DFT results

According to optB86b-vdW on r2SCAN geometries, dissolved Si in hexagonal HfB₂ (hafnium boride) [P6/mmm] (chemical potentials bounded by the elemental phases or spontaneous vacancy formation, competing compounds not considered) (remark: the same calculation in r2SCAN missed its lab check; may not be converged with the cell's size; this route is in doubt) has an equilibrium activation energy of diffusion by Hf vacancies, from its most stable site (Hf-rich) of 13.46 eV and an equilibrium activation energy of diffusion by Hf vacancies, from its most stable site (B-rich) of 5.65 eV.